Computed values

* hexagonal TaB₂ (P6/mmm, no. 191), migration of the silicon interstitial: PBEsol on r2SCAN geometries (remark: not checked against measurements; a lower path may be missing) migration energy in the (001) plane 3.53 eV, upper bound on the 3D migration barrier 3.63 eV, formation energy of the highest transition state for Si migration, referenced to bulk Si 11.48 eV, direct interstitial hopping barrier (no intermediate substitutional configuration) 0.46 eV
* V_O migration along the (100) twin boundary of monoclinic HfO₂, in the 0 charge state: hybrid DFT (HSE06) (remark: the same calculation in r2SCAN missed its lab check; not relaxed in its magnetic state) [001] migration barrier 1.95 eV, minimum migration barrier over directions, relative to the bulk value -0.14 eV, migration barrier in the easiest direction minus the bulk's, plus the segregation energy -0.13 eV
* Ni2Al3 (P-3m1), Mg migration by the vacancy mechanism, starting from Mg on Ni's site and a vacancy of Ni, whose lowest pair has Mg moved to Al's site: optB86b-vdW on r2SCAN geometries (remark: not checked against measurements; an upper bound; activation energies built on it missed their lab check) migration energy in the (001) plane 2.23 eV, upper bound on the 3D migration barrier 2.97 eV, energy of the highest solute–vacancy exchange transition state above the lowest-energy solute–vacancy pair 1.45 eV
* cubic Mo (Im3̄m, no. 229), scandium diffusion via vacancies, replacing molybdenum, with a molybdenum-site vacancy as its partner: RPBE on r2SCAN geometries (remark: not checked against measurements) E_m (3D) 1.26 eV, energy of the highest solute–vacancy exchange transition state above the lowest-energy solute–vacancy pair 0.65 eV, solute–vacancy binding energy (positive = attractive) 0.11 eV
* diffusion of the pair of substitutional W and a vacancy on Al sites along the (211) twin boundary in θ-CuAl2: RPBE (remark: not checked against measurements; a lower path may exist) [011̄] migration barrier 1.43 eV, migration energy in the plane, orthogonal to [011̄] 1.43 eV, minimum migration barrier over directions, relative to the bulk value 0.37 eV, migration barrier in the easiest direction minus the bulk's, plus the segregation energy -0.62 eV
* WC (P-6m2), Zn migration by the vacancy mechanism, on W's site, paired with a vacancy of W: DFT (r2SCAN) (remark: not checked against measurements; activation energies built on it missed their lab check) migration energy in the (001) plane 3.11 eV, upper bound on the 3D migration barrier 4.30 eV, energy of the highest solute–vacancy exchange transition state above the lowest-energy solute–vacancy pair 1.18 eV
* NbSi2 (P6222), Ag migration by the interstitial mechanism: PBEsol on r2SCAN geometries (remark: not checked against measurements) E_m (3D) 0.76 eV, formation energy of the highest transition state for Ag migration, referenced to bulk Ag 5.60 eV
* hexagonal MoP (P6̄m2, no. 187), zirconium diffusion via vacancies, replacing molybdenum, with a molybdenum-site vacancy as its partner: RPBE on r2SCAN geometries (remark: not checked against measurements; a structure wasn't relaxed in its final electronic state; activation energies built on it missed their lab check) migration energy in the (001) plane 3.85 eV, upper bound on the 3D migration barrier 5.08 eV, energy of the highest solute–vacancy exchange transition state above the lowest-energy solute–vacancy pair 2.87 eV
* orthorhombic TiSi₂ (Fddd, no. 70), bismuth diffusion via vacancies, substituting for Si, as a complex with a vacant Si site, axes ordered a < b < c: DFT (r2SCAN) (remark: not checked against measurements; activation energies built on it missed their lab check) migration energy in the (001) plane 1.21 eV, upper bound on the 3D migration barrier 1.22 eV, energy of the highest solute–vacancy exchange transition state above the lowest-energy solute–vacancy pair 0.76 eV
* tetragonal Nb₄N₃ (I4/mmm, no. 139), bismuth diffusion via vacancies, replacing niobium, with a niobium-site vacancy as its partner: PBEsol on r2SCAN geometries (remark: not checked against measurements; activation energies built on it missed their lab check) migration energy in the (001) plane 4.96 eV, upper bound on the 3D migration barrier 5.52 eV, energy of the highest solute–vacancy exchange transition state above the lowest-energy solute–vacancy pair 4.31 eV
* diffusion of the interstitial B along the coincidence interface of C54 TiSi2(001) with Si-terminated 3C-SiC(111), lattice-matched with 3:7 surface cells at a relative rotation of 10.7°, SiC lattice strained 1.6% and 1%, lattice parameters ordered a < b < c: DFT (r2SCAN) (remark: this method missed its lab check; an idealized interface) [110] migration barrier 1.78 eV, migration energy in the plane, orthogonal to [110] 1.78 eV, minimum migration barrier over directions, relative to the bulk value 0.07 eV, migration barrier in the easiest direction minus the bulk's, plus the segregation energy -0.35 eV
* hexagonal La₂O₃ (P3̄m1, no. 164), migration of the bromine interstitial, path: the lowest for long-range travel within one plane, charge +1: DFT (r2SCAN) (remark: not checked against measurements) migration barrier 2.46 eV, pressure derivative of the migration barrier, dE_m/dP -5.4 Å^3, biaxial strain sensitivity of the activation energy for migration, (001) plane, tension positive 57 meV/%, smallest signed change in migration barrier per unit tensile strain over all orientations, uniaxial stress along [100] -74 meV/%, highest change in migration barrier per unit tensile strain over all orientations, uniaxial stress along [100] 95 meV/%
* MoC (P-6m2), Pt migration by the interstitial mechanism: PBEsol on r2SCAN geometries (remark: not checked against measurements) migration energy in the (001) plane 1.77 eV, E_m (3D) 3.45 eV, formation energy of the highest transition state for Pt migration, referenced to bulk Pt 11.50 eV, energy of the true interstitial relative to the lowest-energy configuration, in which it occupies a host site 1.41 eV, direct interstitial hopping barrier (no intermediate substitutional configuration) 2.36 eV
* anatase TiO₂ (I4₁/amd, no. 141), migration of the sulfur interstitial, path: the lowest for long-range travel, charge +2: hybrid DFT (HSE06) (remark: not checked against measurements) migration barrier 1.11 eV, pressure derivative of the migration barrier, dE_m/dP 3.8 Å^3, biaxial strain sensitivity of the activation energy for migration, (001) plane, tension positive 73 meV/%, smallest signed change in migration barrier per unit tensile strain over all orientations, uniaxial stress along [100] 0 meV/%, highest change in migration barrier per unit tensile strain over all orientations, uniaxial stress along [100] 59 meV/%
* cubic Al (Fm3̄m, no. 225), yttrium diffusion via vacancies, replacing aluminum, with an aluminum-site vacancy as its partner: PBEsol on r2SCAN geometries (remark: not checked against measurements) E_m (3D) 0.48 eV, energy of the highest solute–vacancy exchange transition state above the lowest-energy solute–vacancy pair 0.39 eV, solute–vacancy binding energy (positive = attractive) 0.12 eV
* cubic HfN (Fm3̄m, no. 225), migration of the osmium interstitial: optB86b-vdW on r2SCAN geometries (remark: not checked against measurements) E_m (3D) 0.57 eV, formation energy of the highest transition state for Os migration, referenced to bulk Os 11.05 eV, energy of the true interstitial relative to the lowest-energy configuration, in which it occupies a host site 0.23 eV, direct interstitial hopping barrier (no intermediate substitutional configuration) 0.34 eV
* orthorhombic Mo₂C (Pbcn, no. 60), indium diffusion via vacancies, replacing molybdenum, paired with a molybdenum vacancy, with a < c < b: DFT (r2SCAN) (remark: not checked against measurements; activation energies built on it missed their lab check) E_m (3D) 3.09 eV, energy of the highest solute–vacancy exchange transition state above the lowest-energy solute–vacancy pair 0.92 eV
* orthorhombic RhSi (Pnma, no. 62), migration of the iron interstitial, c > a > b: DFT (r2SCAN) (remark: not checked against measurements) migration barrier E_m (∥ [010]) 1.34 eV, migration energy in the (100) plane 1.55 eV, E_m (3D) 1.92 eV, formation energy of the highest transition state for Fe migration, referenced to bulk Fe 3.60 eV
* cubic RhAl (Pm3̄m, no. 221), iridium diffusion via vacancies, replacing rhodium, with a rhodium-site vacancy as its partner: optB86b-vdW on r2SCAN geometries (remark: not checked against measurements; activation energies built on it missed their lab check) E_m (3D) 4.03 eV, energy of the highest solute–vacancy exchange transition state above the lowest-energy solute–vacancy pair 4.03 eV
* diffusion of the pair of substitutional Mn and a vacancy on Al sites along the Σ5 (210)[001] symmetric tilt grain boundary in L12 Al3Sc: DFT (PBEsol) (remark: not checked against measurements) [001] migration barrier 0.94 eV, [12̄0] migration barrier 1.67 eV, minimum migration barrier over directions, relative to the bulk value -0.26 eV, migration barrier in the easiest direction minus the bulk's, plus the segregation energy -1.85 eV
* diffusion of the interstitial H along the Σ5 (210)[001] symmetric tilt grain boundary in diamond-cubic Si, in the 0 charge state: DFT (r2SCAN) (remark: not checked against measurements) [001] migration barrier 0.38 eV
* cubic RuSi (Pm3̄m, no. 221), sodium diffusion via vacancies, replacing ruthenium, with a ruthenium-site vacancy as its partner: RPBE on r2SCAN geometries (remark: not checked against measurements; an upper bound; sensitive to the numerical settings; activation energies built on it missed their lab check) E_m (3D) 3.32 eV, energy of the highest solute–vacancy exchange transition state above the lowest-energy solute–vacancy pair 1.15 eV
* TiB2 (P6/mmm), Re migration by the interstitial mechanism: DFT (r2SCAN) (remark: not checked against measurements) migration energy in the (001) plane 0.73 eV, E_m (3D) 1.58 eV, energy of the true interstitial relative to the lowest-energy configuration, in which it occupies a host site 0.19 eV, direct interstitial hopping barrier (no intermediate substitutional configuration) 0.54 eV
* tetragonal WSi₂ (I4/mmm, no. 139), migration of the germanium interstitial: DFT (r2SCAN) (remark: not checked against measurements) migration energy in the (001) plane 2.53 eV, E_m (3D) 2.99 eV
* diffusion of the pair of substitutional S and a vacancy on Ru sites along the coincidence interface of RuAl(110) with Si-terminated 3C-SiC(111), matched at 13:20 surface cells, rotated by 16.1°, SiC strained by 0.8% and -1.3%: DFT (PBEsol) (remark: the same calculation in r2SCAN missed its lab check; an idealized interface) [001] migration barrier 3.80 eV, [11̄0] migration barrier 3.80 eV
* hexagonal TaN (P6̄m2, no. 187), cadmium diffusion via vacancies, replacing nitrogen, with a nitrogen-site vacancy as its partner: optB86b-vdW on r2SCAN geometries (remark: not checked against measurements; a structure wasn't relaxed in its final electronic state; activation energies built on it missed their lab check) migration energy in the (001) plane 3.51 eV, upper bound on the 3D migration barrier 4.39 eV, energy of the highest solute–vacancy exchange transition state above the lowest-energy solute–vacancy pair 1.51 eV
* diffusion of the W vacancy along the coincidence interface of tetragonal WSi2(110) with N-terminated TiN(111), 4:9 coincidence cell, rotation angle 0.2°, TiN strained by 1.2% and 0.4%: RPBE (remark: the same calculation in r2SCAN missed its lab check; an idealized interface) [1̄11] migration barrier 2.32 eV, minimum migration barrier over directions, relative to the bulk value -3.43 eV, migration barrier in the easiest direction minus the bulk's, plus the segregation energy -5.85 eV
* diffusion of the pair of substitutional Cl and a vacancy on Ru sites along the Σ5 (210)[001] symmetric tilt grain boundary in CsCl-type RuAl: RPBE (remark: not checked against measurements; may depend on the cell's width) [001] migration barrier 1.73 eV, minimum migration barrier over directions, relative to the bulk value -0.42 eV, migration barrier in the easiest direction minus the bulk's, plus the segregation energy -1.99 eV
* cubic W (Pm3̄n, no. 223), migration of the lithium interstitial: RPBE on r2SCAN geometries (remark: not checked against measurements; activation energies built on it missed their lab check) E_m (3D) 0.26 eV
* trigonal W₂C (P3̄1m, no. 162), migration of the beryllium interstitial: DFT (r2SCAN) (remark: not checked against measurements) migration energy in the (001) plane 2.11 eV, E_m (3D) 2.65 eV, formation energy of the highest transition state for Be migration, referenced to bulk Be 3.79 eV
* VN (P-6m2), Si migration by the interstitial mechanism: DFT (r2SCAN) (remark: not checked against measurements) E_m (3D) 2.54 eV, formation energy of the highest transition state for Si migration, referenced to bulk Si 10.70 eV
* diffusion of the pair of substitutional S and a vacancy on Si sites along the (103)[010] symmetric tilt grain boundary in C11b MoSi2: DFT (r2SCAN) (remark: not checked against measurements) [010] migration barrier 2.11 eV, [3̄01] migration barrier 2.52 eV, minimum migration barrier over directions, relative to the bulk value 0.96 eV, migration barrier in the easiest direction minus the bulk's, plus the segregation energy -0.45 eV